Simulation summary

compound	symmetry	case	method	remark	formation energy per atom [eV per atom]
CdHgZn2S2Se2	No. 156	2/2 SL	PBEsol	-	-0.5
Li2MgGeO4	No. 12	-	revPBE+D3(BJ)	doubtful: it includes the strain energy of another functional's geometry	-2.2
TaS2	-	sheet	r²SCAN+D3(BJ)	-	-1.2
SnPbCSi	No. 6	2/2 SL	r2SCAN	-	0.8
RbCaYTe3	No. 63	-	PBEsol	doubtful: it includes the strain energy of another functional's geometry	-1.3
RbAuTe	Pmma	-	PBEsol	-	-0.6
PbSiGe2	No. 156	-	SCAN	doubtful: it includes the strain energy of another functional's geometry	0.2
NaLaTiSnO6	No. 123	2/2 SL	LDA	doubtful: it includes the strain energy of another functional's geometry	-2.8
ZrNbHfCN2	Pmmn	2 + 2 superlattice	PBE	-	-1.3
InGaAl2As3Sb	No. 4	2/2 SL	PET-MAD-S 1.6 (machine-learned potential)	-	-0.4
Cs2SnGeBr6	P4/mmm	2 + 2 superlattice	LDA	doubtful: it includes the strain energy of another functional's geometry	-1.4
HgHfO3	R-3c	-	PBEsol	-	-2.3
HfTiNb2N4	No. 10	-	PBEsol	-	-1.6
YScIn2N4	No. 8	-	SCAN	doubtful: it includes the strain energy of another functional's geometry	-1.0
Ta2W2CN	No. 10	-	revPBE	doubtful: it includes the strain energy of another functional's geometry	-0.3
AlInB4P4As2	P-4m2	2 + 2 superlattice	PW91	doubtful: it includes the strain energy of another functional's geometry	-0.1
Cu2ScGaO4	P-6m2	2 + 2 superlattice	SevenNet-l3i5 (machine-learned potential)	-	-1.8
Mn2S2TeSe	No. 10	2/2 SL	LDA	doubtful: it includes the strain energy of another functional's geometry	-0.4
W2SiGe	Pmm2	-	MACE-MPA-0 (machine-learned potential)	-	0.1
TaNbW4	No. 65	1/1 SL	MACE-MPA-0 (machine-learned potential)	-	-0.1
ZrTiGe2	Pmma	-	rSCAN	doubtful: it includes the strain energy of another functional's geometry	-0.5
NbW2CrAsP	P4mm	1 + 1 superlattice	rev-vdW-DF2	doubtful: it includes the strain energy of another functional's geometry	-0.1
Cu2InGaO4	P-3m1	1 + 1 superlattice	LDA	-	-1.4
NbVW2Ge4Si4	Pmma	2 + 2 superlattice	PBE	-	-0.2
Li4Ag2BiSb	No. 115	2/2 SL	r2SCAN	-	-0.4
TaSnSe2S2	No. 6	1/1 SL	PBE	doubtful: it includes the strain energy of another functional's geometry	-0.6
Ru2RhNiAl4	No. 25	-	PBEsol	-	-0.8
CsGeI2Br	No. 47	-	PET-OMat-S (machine-learned potential)	-	-1.0
Pt3PdSi4	No. 6	-	PBEsol	-	-0.7
NaLiTi4O6	P-3m1	2 + 2 superlattice	PBE	-	-2.5
Cs4PdPtC4	No. 164	1/1 SL	LDA	doubtful: it includes the strain energy of another functional's geometry	0.0
AsSbSe2Te	-	sheet	r2SCAN	doubtful: it includes the strain energy of another functional's geometry	-0.1